Relaxed structures from a DFT study of N on O's site next to interstitial Cu in HfO2 (P21/c); on the O site with 4 Hf at a mean 2.20 Å

They can include metastable forms, forms that only their symmetry keeps from distorting, and reference structures, such as a clean host or a free molecule. Many lattices were held, and may come from another functional. Learned potentials proposed many of the starting structures, and made any amorphous part.

A supercell with the defect (1 Cu, 48 Hf, 1 N and 95 O atoms, charge -1, net moment 1 μB), relaxed in HSE06:
145
Lattice="-4.2489 10.3633 -5.2169 4.2489 10.3633 5.2169 11.0918 -5.1816 -5.2374" pbc="T T T"
Hf 7.612 5.375 -8.871
O 6.12 6.524 -7.94
O 6.591 3.846 -7.708
O 6.658 9.023 -7.733
O 8.487 0.879 -7.056
O 3.357 6.027 -7.042
O 8.433 6.027 -7.022
O 8.471 11.24 -7.036
Hf 5.091 10.137 -6.759
Hf 5.052 4.958 -6.731
Hf 7.319 2.379 -6.311
Hf 2.191 7.555 -6.325
Hf 7.304 7.556 -6.305
O -1.155 8.529 -6.113
O 3.947 8.609 -6.056
O 9.021 -1.713 -6.041
O 3.896 3.452 -6.022
O 9 3.474 -5.975
O 9.019 8.644 -6.035
O 5.747 1.257 -5.36
O 10.849 1.261 -5.356
O 10.839 11.618 -5.35
O 0.718 11.695 -5.418
O 10.83 -3.929 -5.345
O 0.638 6.415 -5.341
O 5.748 6.424 -5.335
O 10.831 6.433 -5.305
O 5.743 11.613 -5.345
O 1.249 9.047 -5.166
O 6.209 3.918 -5.104
O 6.224 9.105 -5.113
O 8.05 1.712 -4.431
O 2.959 6.864 -4.443
O 8.045 6.911 -4.416
O -2.258 12.14 -4.365
O 2.968 12.079 -4.44
O 8.039 12.082 -4.43
Cu -0.923 10.693 -4.274
Hf 9.759 -2.365 -4.159
Hf -0.443 8.012 -4.192
Hf 9.747 13.158 -4.153
Hf 4.652 2.798 -4.14
Hf 9.759 2.815 -4.148
Hf 4.643 7.983 -4.148
Hf 9.771 7.992 -4.149
Hf 4.653 13.165 -4.142
Hf -0.408 13.264 -4.101
Hf 6.873 0.209 -3.717
Hf 11.98 0.226 -3.712
Hf 1.756 5.395 -3.707
Hf 6.871 5.399 -3.701
Hf 11.986 5.4 -3.706
Hf 1.739 10.589 -3.707
Hf 6.868 10.573 -3.702
Hf 11.995 10.582 -3.727
Hf 6.868 15.761 -3.705
O 8.603 -0.864 -3.435
O 3.474 4.296 -3.411
O 8.586 4.313 -3.407
O 3.485 9.461 -3.402
O 8.597 9.503 -3.431
O 3.489 14.684 -3.435
O 8.585 14.675 -3.432
O -1.852 9.279 -3.27
O 5.332 1.334 -2.764
O 10.422 1.334 -2.738
O 0.198 6.504 -2.737
O 5.31 6.517 -2.73
O 10.42 6.522 -2.724
N 0.142 11.698 -2.748
O 5.315 11.692 -2.73
O 10.429 11.697 -2.75
O 5.3 16.877 -2.738
O 5.813 -1.345 -2.544
O 0.671 3.842 -2.501
O 10.897 3.85 -2.51
O 5.786 3.854 -2.507
O 0.65 8.999 -2.5
O 5.803 9.028 -2.504
O 10.902 9.027 -2.52
O 5.784 14.203 -2.502
O 0.686 14.269 -2.5
O 2.502 0.879 -1.802
O 7.636 0.864 -1.836
O 2.507 6.06 -1.822
O 7.614 6.053 -1.81
O 12.73 6.057 -1.827
O 2.532 11.239 -1.823
O 7.621 11.237 -1.821
O 2.492 16.388 -1.821
Hf 4.24 -0.224 -1.519
Hf -0.888 4.972 -1.541
Hf 4.218 4.967 -1.535
Hf 9.34 4.977 -1.534
Hf 4.213 10.137 -1.541
Hf -0.88 10.168 -1.504
Hf 9.339 10.152 -1.549
Hf -0.9 15.339 -1.514
Hf 4.211 15.314 -1.532
Hf 1.322 2.385 -1.089
Hf 6.485 2.381 -1.125
Hf 11.544 2.378 -1.1
Hf 1.319 7.553 -1.1
Hf 6.442 7.564 -1.093
Hf 11.554 7.561 -1.101
Hf 1.287 12.703 -1.137
Hf 6.43 12.727 -1.089
Hf 1.334 17.904 -1.095
O 3.038 3.474 -0.798
O 8.189 3.468 -0.812
O 13.264 3.46 -0.822
O 3.034 8.646 -0.8
O 8.166 8.647 -0.82
O 3.04 13.807 -0.827
O 9.989 6.443 -0.124
O 4.87 6.453 -0.122
O 4.877 11.609 -0.116
O 0.236 3.934 0.108
O 10.479 3.928 0.102
O 5.379 3.963 0.099
O 0.243 9.111 0.115
O 5.352 9.105 0.109
O 10.473 9.11 0.08
O 0.234 14.286 0.105
O 5.346 14.273 0.107
O 0.224 19.465 0.119
O 2.064 6.903 0.799
O 7.186 6.92 0.792
O 12.29 6.909 0.786
O 2.064 12.06 0.775
O 7.184 12.075 0.793
O 2.084 17.226 0.759
Hf 3.783 7.991 1.077
Hf 8.906 8 1.074
Hf 3.768 13.155 1.058
Hf 6.023 5.418 1.514
Hf 6.013 10.576 1.528
O 2.612 4.346 1.82
O 2.609 9.489 1.813
O 7.728 9.498 1.791
O 2.607 14.657 1.804
O 4.441 6.534 2.493
O 4.437 11.698 2.496
O 4.922 9.037 2.724
Hf 3.355 10.143 3.692
